Simulation summary

## AlN (aluminum nitride), native nitrogen interstitial neighboring zirconium at the aluminum position, charge +1, spin 1/2, about C1 symmetry, nucleus: N with 4 Al at 1.86 to 1.91 Å, 2.79 Å from the atom with the most spin
DFT-HSE06 results
¹⁴N HFC principal value A_ii (lowest in magnitude): 4.68 MHz
¹⁴N principal hyperfine coupling constant (middle by magnitude): 4.70 MHz
¹⁴N hyperfine A-tensor eigenvalue with the largest absolute value: 9.88 MHz
core-polarization contribution to the ¹⁴N isotropic hyperfine coupling constant: -1.52 MHz